{"formula": "OH-terminated amorphous HfO2 (6.7 OH nm⁻²)", "case": "reaction O-H* + ZrCp(NMe2)3 → O-Zr(C5H5)(NMe2)2* + HNMe2 (ZrCp(NMe2)3 = (cyclopentadienyl)tris(dimethylamido)zirconium) at a full inhibitor layer of butanethiol (bound by BuSH + OH* → C4H9S* + H2O; 3.3 per nm²), less one molecule per cell,, A = 1.19 nm² per cell", "xc": "r²SCAN+rVV10", "remark": "an unconfirmed saddle; one patch of a glass that a learned potential made", "Bader net atomic charge of the reacting O at the saddle point [e]": -1.32, "Bader net atomic charge of the reacting H at the saddle point [e]": 0.57, "Bader net atomic charge of the reacting Zr at the saddle point [e]": 2.34, "Bader net atomic charge of the reacting N at the saddle point [e]": -1.24}
{"formula": "OH-terminated amorphous SiO2 (4.1 OH nm⁻²)", "case": "reaction O-H* + MoCl5 → O-MoCl4* + HCl at a full inhibitor layer of (dimethylamino)dimethyl(3,3,3-trifluoropropyl)silane (bound by SiMe2(C2H4CF3)(NMe2) + H* → SiC5H10F3* + C2H7N; 2.1 per nm²), less one molecule per cell,, A = 1.45 nm² per cell", "xc": "r²SCAN+rVV10", "remark": "one patch of a glass that a learned potential made; the slab has a lower form", "Bader net atomic charge of the reacting O at the saddle point [e]": -1.38, "Bader net atomic charge of the reacting H at the saddle point [e]": 0.51, "Bader net atomic charge of the reacting Mo at the saddle point [e]": 2.19, "Bader net atomic charge of the reacting Cl at the saddle point [e]": -0.48}